1. Ag lattice-matched in-plane to an Os(0001) substrate, 2 ML thick: r2SCAN+rVV10 surface work function 4.72 eV, nearest-neighbor distance from the first layer to substrate Os 2.90 Å, Bader charge per atom in the first layer 0.02 e, absolute Hirshfeld spin moment per atom of the top layer 0.00 μB, top-layer d-band center, ε<sub>d</sub> − E<sub>F</sub> -4.56 eV
2. the gas-phase dissociation SeF5 → SeF4 + F: r2SCAN-D4//ωB97X-D3(BJ) (remark: not checked against measurements) ΔE<sub>diss</sub>(0 K) 1.54 eV
3. amorphous mixed oxide of indium, gallium and zinc in the atomic proportions 1:3:6, O atom (bonded to 1 In, 1 Ga and 1 Zn; to 1 In, 1 Ga and 2 Zn without the defect; 2.65 Å from the defect) at interstitial H (charge -1; as H on metal; nearest metals Zn at 1.7 Å, Zn at 1.7 Å, Zn at 2.9 Å, Ga at 3.0 Å and Zn at 3.3 Å): DFT (r2SCAN) (remark: such values missed their lab check; a learned potential made the glass; usually not the lowest form at this charge; includes a lasting rearrangement of the glass) electric quadrupole coupling constant C_Q of the O-17 nucleus 4.51 MHz, η (EFG) 0.51
4. amorphous-phase Si<sub>3</sub>N<sub>4</sub>, reaction Si-N + H2S → Si-SH + H-N of one molecule with one Si-N bond, at a typical 1.74 Å bond making Si–N–Si angles of 109° and 130°, target Si bonded to 4 N, leaving N to 3 Si: rev-vdW-DF2 on r2SCAN+rVV10 geometries (remark: barely checked against measurements; a learned potential made the glass; other bonds change too; probably about 0.2 eV too low, to judge by coupled cluster on molecules; the attacked bond doesn't fully break) saddle-point energy (isolated molecule + pristine glass taken as zero) 4.33 eV
5. Sr on free-standing graphene with an N_4 divacancy (N substituting rim carbons): r2SCAN+rVV10 (remark: this method missed its lab check) E<sub>bind</sub> at the most favourable binding site, free-atom reference, positive when bound 6.09 eV, ΔE<sub>TS</sub> for atom permeation, referenced to the gas-phase atom -2.29 eV, energy at the most stable site relative to bulk Sr -4.11 eV, transition-state energy of through-layer migration, bulk strontium as reference -0.31 eV, ΔE<sub>min</sub> (ref. adatom on pristine sheet) -4.84 eV, transition-state energy for passing through the sheet, relative to an adatom on the pristine sheet -1.04 eV
6. the reaction CH3NCH2* → CH3NCH* + H* on N/Ti-terminated TiN(100): r2SCAN+rVV10//rev-vdW-DF2 (remark: the same calculation in rev-vdW-DF2 missed its lab check) activation barrier relative to the adsorbed reactant 1.11 eV, E<sub>TS</sub> relative to the gas-phase reactant -0.05 eV
7. reaction of TaCl<sub>5</sub> with HI to form TaCl<sub>4</sub>I and HCl in the gas phase: ωB97M-V//ωB97X-D3(BJ) (remark: this method missed its lab check on transition metals' reaction enthalpies) reaction enthalpy ΔH<sub>r</sub> (298 K) 17.1 kJ/mol, ΔG<sub>rxn</sub> (100 °C, 1 bar) 14.8 kJ/mol, ΔG<sub>rxn</sub> (200 °C, 1 bar) 14.4 kJ/mol, ΔG<sub>rxn</sub> (300 °C, 1 bar) 14.0 kJ/mol, ΔG<sub>rxn</sub> (400 °C, 1 bar) 13.6 kJ/mol
8. reaction W(N(CH3)2)2* → W(N(CH3)2)* + N(CH3)2* on Si-terminated tetragonal WSi2(112): optB88-vdW//rev-vdW-DF2 (remark: this method puts whole depositions too far uphill) ΔE<sub>r</sub> (each adsorbed species calculated separately) -0.06 eV
9. gas-phase dissociative electron attachment e⁻ + MgEtCl → MgCl⁻ + C2H5: PBE0-D3(BJ)//ωB97X-D3(BJ) (remark: not checked against measurements) thermodynamic threshold energy at 0 K 0.73 eV
10. acid hydrolysis of the Si–F bond in SiH<sub>3</sub>-F by aqueous H<sub>3</sub>O⁺, 3 added explicit waters, c(etchant) = 1 mol/L, along the associative path: ωB97M-V/SMD//B3LYP-D4 (remark: this method missed its lab check; probably too high, as the hydronium must stay beside the bond) ΔG‡ component at 25 °C from the electronic energy in vacuum 22.2 kJ/mol, continuum solvation contribution to the Gibbs energy of activation at 25 °C 6.5 kJ/mol, zero-point vibrational energy (ZPVE) contribution to the Gibbs energy of activation at 25 °C 0.5 kJ/mol, thermal enthalpy correction to ΔG‡ (excluding ZPE) at 25 °C -0.3 kJ/mol, entropic barrier −TΔS‡ at 25 °C 43.2 kJ/mol
11. zinc-blende InP (space group F-43m), Pb on In's site, charge +1: DFT (r2SCAN) Pb off-centering distance d<sub>off</sub> 0.00 Å
12. amorphous SiO<sub>2</sub> (4.1 OH/nm²), etch step (*O)2SiF(OH) + H2O(g) → (*O)SiF(OH)2 + *OH (H2O breaking the Si-O back bond), one Si at the site coordinated before the step to F at 1.59 Å and O at 1.59, 1.61 and 1.63 Å, 1.45 nm² simulation cell: transition-state theory on r2SCAN+rVV10 (remark: this method missed its lab check on barriers; one patch of a glass that a learned potential made; one site of one small amorphous model; the reference surface relaxed to a lower form; the surface is metastable, as it has a lower form) log10 of the pseudo-first-order rate constant in s⁻¹ per free site, from the gas at 1 Torr and 250 °C -4.0, log10 of the pseudo-first-order rate constant in s⁻¹ per free site, from the gas at 1 Torr and 600 °C -1.6, log10 of the unimolecular rate constant in s⁻¹ at 25 °C, adsorbed state to transition state -10.8, log10 of the unimolecular rate constant in s⁻¹ at 250 °C, adsorbed state to transition state -1.1, log10 of the unimolecular rate constant in s⁻¹ at 600 °C, adsorbed state to transition state 4.1
13. gaseous IrO2Br⁻, doublet, anion of: bromodioxoiridium: ωB97X-D3(BJ) harm. freq. (mode 1/6, ascending) 134 1/cm, harm. freq. (mode 2/6, ascending) 164 1/cm, harm. freq. (mode 3/6, ascending) 227 1/cm, harm. freq. (mode 4/6, ascending) 294 1/cm, harm. freq. (mode 5/6, ascending) 904 1/cm, harm. freq. (mode 6/6, ascending) 988 1/cm
14. Al(CH<sub>3</sub>)<sub>2</sub>ClF adsorbed on Al-terminated γ-TiAl(110): rev-vdW-DF2 nearest-neighbour Cl_ads–Al_surf distance 2.42 Å, nearest-neighbour F_ads–Al_surf distance 1.85 Å, largest Al-C bond length inside the adsorbate 1.96 Å, intramolecular Al–Cl bond length of the adsorbed species 2.32 Å, intramolecular Al–F bond length of the adsorbed species 1.82 Å
15. gas-phase dissociative ionization e⁻ + NiCl2(SMe2) → NiCl2⁺ + Me2S + 2 e⁻: r2SCAN-D4//ωB97X-D3(BJ) (remark: not checked against measurements; a ground state's spin is unsure) thermodynamic threshold energy at 0 K 12.53 eV
16. sp²-bonded amorphous BN, one HF molecule: transition-state theory on r2SCAN+rVV10 (remark: not checked against measurements; the glass is a bond-switching model; may hold only below about 10^2 Pa; for the intact gas, which may also react with the glass; may be too low, as a cell with no path isn't counted; uncertain by an order of magnitude or more; a real film may be far more permeable; in some cells the gas reacts beyond the saddle) log10 of the permeation coefficient in mol/(m·s·Pa) (low-pressure limit, 25 °C, median of 2 cells) -35.3
17. α-AlF<sub>3</sub>(11-20) surface, ligand transfer F* + TiCl4 → Cl* + TiFCl3, which hands Cl to a top Al atom (originally bonded to 5 F), simulation cell with a 1.39 nm² cross-section parallel to the surface: ωB97M-V//r2SCAN+rVV10 (remark: r2SCAN+rVV10 missed its lab check on barriers; a higher saddle may lie on the way; a lower path may exist) E<sub>TS</sub> relative to the separated reactants -1.16 eV, E<sub>a</sub>,rev (from the adsorbed products) 0.48 eV, max_(i<j) (E<sub>j</sub> − E<sub>i</sub>) along the reaction path, including desorption 1.64 eV
18. aqueous [Si(C2O4)2(OH)2]²⁻, octahedral, singlet, ligand bound by 4 carboxyl O; ligand, in any protonation state: oxalate: ωB97M-V/SMD//B3LYP-D4 with no outer waters partial charge on Si from IAO population analysis 1.84 e, mean intrinsic atomic orbital charge per oxalate ligand -1.37 e, average net charge per OH⁻ ligand from IAO population analysis -0.55 e, IAO partial charge of the most positively charged hydrogen atom 0.396 e
19. w-indium nitride, oxygen on the nitrogen site: DFT (r2SCAN) QTAIM charge of the O atom with the defect in the +1 charge state -1.31 e
20. Mg and Sn co-doped wurtzite GaN (8.33% and 8.33% of cation sites, respectively), fully relaxed, single Ga<sub>40</sub>Mg<sub>4</sub>Sn<sub>4</sub>N<sub>48</sub> SQS, single domain: DFT (LDA) (remark: not checked against measurements) piezoelectric tensor element e33 1.01 C/m2, piezoelectric tensor element e31 -0.52 C/m2, piezoelectric tensor element e15 -0.36 C/m2, piezoelectric modulus e<sub>31</sub>,f of a laterally clamped film -0.80 C/m2
21. the reaction CH3OH* → CH3O* + H* on Co/Si-terminated CoSi(100): r2SCAN+rVV10//rev-vdW-DF2 (remark: the same calculation in rev-vdW-DF2 missed its lab check; the slab's lower magnetic state isn't used) activation barrier relative to the adsorbed reactant 0.86 eV, E<sub>TS</sub> relative to the gas-phase reactant -0.14 eV
22. clean Mo(110), ordered monolayer of the amine C18H39N (R-NH2 → RNH2*, R = octadecyl): rev-vdW-DF2 (remark: not checked against measurements; a small difference, which magnifies errors) ΔE<sub>rxn</sub> per additional molecule for a coverage change from 3.58 to 4.09 nm⁻² (exothermic if negative) -1.8 eV, ΔE<sub>rxn</sub> per additional molecule for a coverage change from 4.09 to 4.77 nm⁻² (exothermic if negative) -2.3 eV
23. C5H4Et adsorbed on Ir(111), 1.61 nm² of surface per periodic cell: RPBE//rev-vdW-DF2 (remark: not checked against measurements; a forced packing, past saturation) average formation energy per adsorbate with respect to CH<sub>4</sub> and H<sub>2</sub> gases, 4.3 adsorbates/nm² 9.12 eV
24. one Mo adatom on free-standing graphene containing a V3 triple vacancy, at its adsorption site: r2SCAN+rVV10 (remark: this method missed its lab check) atom–sheet distance, measured from the sheet's mid-plane 0.38 Å
25. the reaction CH3C(O)O* + O* → CH2C(O)O* + OH* on Ru(0001): r2SCAN+rVV10//rev-vdW-DF2 (remark: not checked against measurements) ΔE<sub>r</sub> (each adsorbed species calculated separately) 0.72 eV
26. a-InGaZnO (In:Ga:Zn = 1:4:1) with one O atom replaced by Cl, O site originally coordinated by three Ga at 1.83, 1.92 and 2.15 Å, Fermi level at the CBM, relative to ½Cl<sub>2</sub> and ½O<sub>2</sub>: DD-PBE0 (remark: a learned potential made the glass; not checked against measurements; one site in one model; includes a lasting rearrangement of the glass) defect formation energy, q = -1 3.15 eV
27. nitrogen substituting for oxygen in amorphous indium zinc oxide with In:Zn = 1:5, on a fourfold-coordinated O site with Zn (1.90, 1.91, 1.92 Å) and In (2.30 Å) neighbors in the pristine host: hybrid DFT (HSE06) (remark: a learned potential made the glass; not checked against measurements, and a related check on crystals missed; one site in one model; may include the glass's own relaxation) (+/-) level relative to the valence band maximum 1.17 eV
28. beta-gallium oxide, carbon on the oxygen site, charge +4, at a 4-fold site of Ga and a 3-fold site of O, C1 symmetry, atom: the defect's C, with 3 O as neighbours: DFT (r2SCAN) (remark: further local modes may be missing) highest single-atom vibrational wavenumber with all other atoms frozen 1268 1/cm, middle principal Einstein frequency of the atom with the rest of the lattice held fixed 1241 1/cm, lowest vibrational wavenumber from the single-atom partial Hessian (all other atoms frozen) 686 1/cm
29. bare (111) face of CoSi<sub>2</sub> whose outermost trilayer is Si–Co–Si, etch step CCl4(g) → CCl3 (near the surface, with no covalent bond to it) + Cl (on 1 Co and 1 Si) (CCl4 breaking its C-Cl bond), simulation cell with a 1.10 nm² cross-section parallel to the surface: RPBE//r2SCAN+rVV10 (remark: not checked against measurements) binding energy of the reactant on the surface before reaction (negative if bound) 0.24 eV
30. the gas-phase dissociation Mo(CO)2(CNMe) → Mo(CO)2 + CNMe, CNMe: methyl isocyanide: CCSD(T)//ωB97X-D3(BJ) (remark: not checked against measurements; some of this molecule's thresholds have a large triples correction; a ground state's spin is unsure) ΔE<sub>diss</sub>(0 K) 2.55 eV
31. a stack of α-In2Se3 (fourfold side up), α-In2Se3 (fourfold side down) and α-In2Se3 (fourfold side down) (bottom to top) in AcBbA BaAcB AbBcA stacking, sites lettered from the bottom, anions in capitals: r2SCAN+rVV10 (remark: not checked against measurements; rough, as the gap is nearly or fully closed) per-interface interlayer cohesive energy 15.51 meV Å⁻², potential step (top vacuum minus bottom vacuum) -853.9 mV, P_2D (out of plane, positive upward) -7.561 pC/m
32. polar orthorhombic (Pca21) HfO2 with Si on 3.12% of the cation sites and Ti on 3.12% of the cation sites, stress-free, one quasi-random Hf30SiTiO64 cell, single domain, axis 1 the long one and 3 along the polarization as counted from fluorite: r2SCAN+rVV10 clamped-ion piezoelectric stress constant e33 0.59 C/m2, internal-strain part of the piezoelectric stress constant e33 -2.39 C/m2, clamped-ion elastic constant C33 462 GPa